Simulation summary

m-zirconia, pair made of a Ta dopant on a Zr site and a C dopant on an O site, charge 0, spin 1/2, on the O site with 4 Zr at a mean 2.21 Å, about C1 symmetry, nucleus: Zr with 6 O at 2.04 to 2.29 Å and 1 C at 2.35 Å, 2.35 Å from the atom with the most spin
functional: HSE06 hybrid DFT
remark: not checked against measurements; this charge is never the stable one
quadrupole coupling eQVzz/h of ⁹¹Zr: -20.4 MHz
field-gradient asymmetry η: 0.33